Compound  Space group  Theory  Remark  Highest zone-center phonon [cm⁻¹]
HfPtSSe₃  P3m1  rVV10  without LO-TO splitting  285
AuCNS  R3m  rev-vdW-DF2  without LO-TO splitting  2115
La₄CuIn₃  Pmm2  PET-OMat-S (machine-learned potential)  without LO-TO splitting  149
VGaO₃  R3̄  hybrid DFT (HSE06)  without LO-TO splitting  710